Computed values

Compound & System & Theory & Remark & Uniaxial membrane stress (negative in compression) [N/m] \\
\hline
ZrSnS$_2$Se$_2$ & atomically thin sheet, uniaxially strained by +2% along a shortest lattice vector, transverse dimensions unchanged & optB88-vdW & doubtful: the cells may differ in a second way, such as a distortion that only some of them made, so their differences needn't come from the stated change & 1.039 \\